| Formula | Space group | Case | Functional | Result |
|---|---|---|---|---|
| BaAl2S4 | P4/nbm | neutral interstitial aluminum (Al_{i}), supercell of 28 atoms | PBE0-1/3 | theoretical E_gap (HOMO-LUMO) 2.290 eV; total spin moment m_s of the cell 1 Bohr magnetons; maximum spin magnetic moment on a single atom 0.431 Bohr magnetons |
| Zn2SiO4-V | - | cobalt on the silicon site (Co_{Si}), site fraction 1/4 | DFT-HSE06 | theoretical E_gap (HOMO-LUMO) 1.648 eV; total spin moment m_s of the cell 5 Bohr magnetons; maximum spin magnetic moment on a single atom 3.181 Bohr magnetons |
| In5GaSb6 | P2 | neutral vacancy on the antimony sublattice (V_{Sb}) (next to 4 In), supercell of 24 atoms | DFT (LDA) | theoretical E_gap (HOMO-LUMO) 0.000 eV |
| Ni5AsTe2 | - | bismuth on the arsenic site (Bi_{As}) in a sheet, site fraction 1/4 | MS-PBEl | theoretical E_gap (HOMO-LUMO) 0.000 eV |
| NaTl2AlF6 | Fm-3m | zinc on the thallium site (Zn_{Tl}), site fraction 1/8 | DD-RSH-CAM | theoretical E_gap (HOMO-LUMO) 3.604 eV; total spin moment m_s of the cell 1 Bohr magnetons; maximum spin magnetic moment on a single atom 0.336 Bohr magnetons |
| GaAl3N3P | Amm2 | - | BEEF-vdW | theoretical E_gap (HOMO-LUMO) 0.000 eV |
| AgCuHgGeSe4 | I-4 | Cd substituting for Hg, 1 in 4 | DFT-PBEsol | theoretical E_gap (HOMO-LUMO) 0.000 eV |
| In5GaP4Sb2 | Cm | neutral interstitial antimony (Sb_{i}), supercell of 36 atoms | r²SCAN+D4 | theoretical E_gap (HOMO-LUMO) 0.000 eV |